* RhGeS (space group P21/c), (001) surface: r2SCAN meta-GGA surface energy σ 0.87 J m⁻²
* ErZnAsO (space group P4/nmm), (001) surface: r2SCAN+rVV10 surface energy σ 1.03 J m⁻²
* Co3Al2B2 (cobalt aluminum boride) (space group Cmmm, no. 65), (111) surface: r2SCAN meta-GGA surface energy σ 1.77 J m⁻²
* Ba2BiInS5 (barium bismuth indium sulfide) (space group Cmc21, no. 36), (010) surface: r2SCAN meta-GGA surface energy σ 0.48 J m⁻²
* Ti-Mo compound TiMo3 (space group Immm, no. 71), (121) surface: r2SCAN meta-GGA surface energy σ 3.07 J m⁻²
* Ba-Zn-Ga compound BaZnGa (space group P-6m2, no. 187), (0001) surface: r2SCAN meta-GGA surface energy σ 0.78 J m⁻²
* Ti-V-Al compound TiVAl2 (space group P4/mmm, no. 123), (101) surface: r2SCAN meta-GGA surface energy σ 1.97 J m⁻²
* RbNa2NbO4 (rubidium sodium niobium oxide) (space group I-42m, no. 121), (001) surface: r2SCAN meta-GGA surface energy σ 0.60 J m⁻²
* Ti-V-Fe compound TiVFe6 (space group P4/mmm, no. 123), (110) surface: r2SCAN meta-GGA surface energy σ 2.64 J m⁻²
* Dy2Sc (space group P63/mmc), (0001) surface: r2SCAN+rVV10 surface energy σ 1.17 J m⁻²
* Tl3AgTe2 (space group P21/c), (111) surface: r2SCAN+rVV10 surface energy σ 0.36 J m⁻²
* Pd-Cu-In compound Pd5CuIn2 (space group Pbam, no. 55), (041) surface: r2SCAN meta-GGA surface energy σ 1.26 J m⁻²
* LaSnO (lanthanum tin oxide) (space group P4/nmm, no. 129), (100) surface: r2SCAN+rVV10 surface energy σ 0.84 J m⁻²
* Ca2Pd2In (space group C2/c), (010) surface: r2SCAN meta-GGA surface energy σ 0.92 J m⁻²
* TlBrCl (space group Fmm2), (010) surface: r2SCAN meta-GGA surface energy σ 0.05 J m⁻²
* kilchoanite (Ca3O7Si2), (112) surface: r2SCAN meta-GGA surface energy σ 1.17 J m⁻²
* cubic perovskite BaNbO3 (space group Pm-3m), (100) surface: r2SCAN meta-GGA surface energy σ 1.27 J m⁻²
* Ag2SiTe4Zn (space group I-42m, no. 121), (101) surface: r2SCAN+rVV10 surface energy σ 0.40 J m⁻²
* Mg2Sn2AsP3 (space group C2), (101) surface: r2SCAN+rVV10 surface energy σ 0.90 J m⁻²
* Sc2Cu17 (space group R-3m), (01-12) surface: r2SCAN meta-GGA surface energy σ 1.61 J m⁻²
* La2InN (lanthanum indium nitride) (space group Cmcm, no. 63), (151) surface: DFT (PBEsol) surface energy σ 0.91 J m⁻²
* Zn3Al2S6 (zinc aluminum sulfide) (space group R3, no. 146), (11-20) surface: r2SCAN+rVV10 surface energy σ 0.75 J m⁻²
* pyrochlore Ir2O7Y2, (331) surface: r2SCAN meta-GGA surface energy σ 1.72 J m⁻²
* Mg14CdZnO16 (magnesium cadmium zinc oxide) (space group P4/mmm, no. 123), (310) surface: r2SCAN meta-GGA surface energy σ 1.35 J m⁻²